At the r²SCAN level, interstitial O at the asymmetric 53° GB in hexagonal close-packed Ru with boundary planes (12 -10 -2 3)/(-4 -6 10 13) (site ranked 30 of 161 from the most stable by a learned potential, 0.77 solute atoms per nm²) (remark: not checked against measurements) shows a segregation energy from its most stable site in bulk Ru (negative if bound) of -1.75 eV.